Calculated properties

At the DFT-PBEsol level, BaCaN4 in C2 (sheared by +1.5% between the [001] and [010] axes) shows an electronic density of states near the Fermi level (within about 0.2 eV) of 0.432 states/eV per atom, an E_strain of 0.399 meV/atom and a shear stress component of 0.558 GPa.